## Ag$_5$H$_2$F$_{12}$ (C2/m)
PBEsol results
static dielectric constant: 18

## MgCN2 (R-3m)
r2SCAN+rVV10 results
static dielectric constant: 8

## Rb$_2$SrO$_4$ (I$\bar{4}$2d)
r²SCAN results
static dielectric constant: 6

## AcCl$_2$F (P6$_3$/mmc)
r2SCAN+rVV10 results
static dielectric constant: 8

## cubic K2SiF6 (Fm-3m)
HSE06 results
static dielectric constant: 6

## As$_2$TeSe$_2$ (Cmc2$_1$)
r2SCAN+rVV10 results
static dielectric constant: 13

## lanthanum metaborate (R3)
HSE06 results
static dielectric constant: 13

## K$_4$SeS$_2$ (R$\bar{3}$m)
r2SCAN+rVV10 results
static dielectric constant: 14